Calculated properties

Formula & Symmetry & Method & Remark & ΔE$_{f}$ [eV/atom] \\
\hline
BaSrGe & F$\bar{4}$3m, #216 & LDA & - & -0.49 \\
Cu$_{5}$Al & P$\bar{6}$2m, #189 & PBEsol & - & -0.14 \\
Ga$_{4}$AsBi$_{3}$ & I$\bar{4}$2m, #121 & PBEsol & - & -0.02 \\
LuZr$_{2}$NbO$_{8}$ & I$\bar{4}$, #82 & LDA & doubtful: it includes the strain energy of another functional's geometry & -3.63 \\